With r²SCAN, we obtain for ScPd2Ga4 (R-3m, #166) a formation energy of -0.63 eV/atom.